Simulation summary

Crystal, Space group, Theory, Maximum local magnetic moment [μB], Saturation magnetisation μ_0M_s [T], E(lowest non-FM order) − E(FM) [meV per magnetic atom]
tetragonal Al2CrMnN4, I-4, r2SCAN, 3.59, 0.00, -60